First-principles data

Task: estimate the DFT-HSE06 result for Y2IrAuC [P4/mmm].
Answer: lowest zone-center optical phonon frequency (negative if imaginary) 16.52 cm⁻¹

Q: What does DFT-PBEsol give for SrPdAg₄ [P6̄m2] (under biaxial strain of -2% in the (101̄0) plane)?
A: The DOS within ~0.2 eV of E_F is 0.283 states/eV per atom, the energy relative to the unstrained structure is 8.418 meV atom⁻¹ and the mean in-plane normal stress in the tension-positive convention is -3.324 GPa.